Compound, Space group, Case, Method, Remark, Lowest plasmon energy for the most conductive or the average polarisation [eV]
ScCuGe, P-62m, -, "r²SCAN+rVV10, for the best-conducting or the mean polarisation", -, 16.15
PdInPb, F-43m, -, "r²SCAN, for the best-conducting or the mean polarisation", -, 11.97
MgAuIn, F-43m, "wavelength: 633, thickness: 10", "PBEsol, for the best-conducting or the mean polarisation", -, 2.55
IrGaGe, F-43m, -, "r²SCAN, for the best-conducting or the mean polarisation", -, 19.66
HfNb2Te2, P4/mmm, "wavelength: 633, thickness: 10", "r²SCAN+rVV10, for the best-conducting or the mean polarisation", -, 19.74
CaMgB4, P6/mmm, -, "r²SCAN, for the best-conducting or the mean polarisation", above a zero of ε1 at 3.17 eV that is too damped to count, 17.90
Ga3HfN4, P3m1, -, "r²SCAN, for the best-conducting or the mean polarisation", above a zero of ε1 at 1.70 eV that is too damped to count, 19.44
Th2RhAu, P21/m, "wavelength: 633, thickness: 10", "r²SCAN, for the best-conducting or the mean polarisation", above a zero of ε1 at 2.75 eV that is too damped to count, 13.31